compound, symmetry, case, method, "m*_DOS (holes, G0W0) [mₑ]"
Cd2Sc3SbS8, R-3m, "start: r²SCAN, carriers: holes", "G₀W₀@r2SCAN, with spin-orbit coupling where it matters, at 300 K", 2.90
GeSiO4, #82, -, "G₀W₀@r2SCAN, with spin-orbit coupling where it matters, at 300 K", 15.97
Ga7AlSb4As4, #111, "start: r²SCAN, carriers: holes", "G₀W₀@r2SCAN, with spin-orbit coupling where it matters, at 300 K", 0.22
ilmenite-type ZnGeO3, R-3, -, "G₀W₀@r2SCAN, with spin-orbit coupling where it matters, at 300 K", 8.84